First-principles data

interstitial H near the interface of amorphous SiO2 on amorphous InGaZnO4 (model 2) (distance to interface 2 = 2.0 Å, in a-SiO2, CN(O) = 1 at q = +1, CN(Ga) = 1 and CN(In) = 1 at q = -1) was studied in TASK (remark: one site in one model; shallow levels aren't counted), where its most stable charge state over the full E_F range of the a-InGaZnO4 bandgap equals 1 e.
Within HSE, a-Al2O3/a-InGaZnO4 interface with a nearby oxygen vacancy (d = 1.4 Å from interface 2 into a-Al2O3, local coordination 3 × Al) (remark: one site in one model; shallow levels aren't counted; a nearby site is lower; a lower state of another sort isn't counted; a lower structure may be missing) is found to have a most stable charge state over the full E_F range of the a-InGaZnO4 bandgap of 2 e.